DFT results

## ordered Sn0.2Si0.8C (space group P3m1, no. 156), +4.5% uniaxial strain along [11-20], other dimensions held
GFN1-xTB (tight binding) results
hole effective mass mh* harmonically averaged over directions: 1.057 m_e
energy relative to the unstrained structure: 27.20 meV per atom
uniaxial stress (+ tensile, − compressive): 15.92 GPa

## Zr2TaMoC4 (space group C2/m, no. 12), -3% biaxial strain in the (100) plane
RPBE results
D(E) averaged from about 0.2 eV below to about 0.2 eV above EF: 0.303 states/eV per atom

## Sc2InN3 (space group P-3m1, no. 164), +3% biaxial strain in the (0001) plane, other dimensions held
LDA results
lowest q = 0 optical phonon frequency ν_opt (minus sign if imaginary): 106.0 cm^-1
mean clamped-ion dielectric constant: 9.748

## RuRh (space group C2, no. 5), at 16 GPa
PBEsol results
D(E) averaged from about 0.2 eV below to about 0.2 eV above EF: 0.876 states/eV per atom